DFT results

Within r2SCAN, UPdSi (Pnma, no. 62) is found to have an electron occupation of the 3p subshell per silicon atom of 2.8 and a centroid of the occupied Si 3p PDOS (EF = 0) of -2.81 eV.
Within r2SCAN+rVV10 shifted to the HSE06 gap, C11H9N3O4 (P21/m) is found to have a RI (long-wavelength limit) of 1.76, an ion-clamped dielectric constant of 3.08, a refractive index at a wavelength of 589 nm of 1.80, a static electronic birefringence of 0.268, an optical birefringence at 589 nm of 0.296 and an Abbe number Vd of 26.
Within r2SCAN+rVV10, NaUCl4 (C2/m, no. 12) is found to have a closest U–Cl contact distance of 2.71 angstrom and a closest Na–Cl contact distance of 2.81 angstrom.
Tl2MnUTe4 (P2/m) was studied in r2SCAN+rVV10, where its g(EF) equals 0.23 per eV per atom.